Computed values

InP, H_i-N_P associate, charge 0, spin 1/2, about C3v symmetry, nucleus: In with 1 H at 2.32 Å and 3 P at 2.55 Å, with the most spin
functional: DD-PBE0 on HSE06 geometries
remark: the isotropic part lacks core polarization
¹¹⁵In isotropic hyperfine constant: 1908 MHz
¹¹⁵In anisotropic HF coupling A_aniso (A∥ = A_iso + 2A_aniso): 124 MHz

Ge, V_Ge-In_Ge associate, at the measured lattice, charge 0, spin 1/2, about C2h symmetry, nucleus: In with 6 Ge at 2.87 to 2.90 Å, part of the defect, 2.87 Å from the atom with the most spin
functional: hybrid DFT (HSE06)
remark: probably depends on the cell's size; sensitive to the k-mesh; the isotropic part lacks core polarization
¹¹⁵In isotropic hyperfine constant: -211 MHz
¹¹⁵In anisotropic HF coupling A_aniso (A∥ = A_iso + 2A_aniso): -5.40 MHz

ZnGaInO4 (P2/m), V_In-W_In associate, Ga and Zn ordered in rows, charge +1, spin 1/2, on the In site with 6 O at a mean 2.19 Å and the In site with 6 O at a mean 2.19 Å, about C1 symmetry, nucleus: In with 6 O at 2.07 to 2.47 Å, 4.05 Å from the atom with the most spin
functional: DD-PBE0 on HSE06 geometries
remark: the isotropic part lacks core polarization
¹¹⁵In isotropic hyperfine constant: -3.92 MHz
¹¹⁵In anisotropic HF coupling A_aniso (A∥ = A_iso + 2A_aniso): 0.22 MHz

bixbyite In2O3, F_i-Zr_In associate, charge +1, spin 1/2, on the In site with 6 O at a mean 2.19 Å, about C1 symmetry, nucleus: In with 6 O at 2.11 to 2.33 Å, 2.33 Å from the atom with the most spin
functional: DD-PBE0 on HSE06 geometries
remark: a lower, rearranged state exists; the isotropic part lacks core polarization
¹¹⁵In isotropic hyperfine constant: -38.0 MHz
¹¹⁵In anisotropic HF coupling A_aniso (A∥ = A_iso + 2A_aniso): -1.29 MHz